Simulation summary

amorphous SiO2 surface with an OH density of 4.1 nm⁻², Si2Cl6 adsorbed on a full inhibitor layer of (dimethylamino)trimethylsilane (bound by SiMe3(NMe2) + H* → SiC3H9* + C2H7N; 2.8 per nm²), less one molecule per cell,, surface cell area 1.45 nm² / rev-vdW-DF2//r²SCAN+rVV10 (remark: not checked against measurements; one patch of a glass that a learned potential made; the slab has a lower form) / molecular adsorption energy (negative if bound): -0.51 eV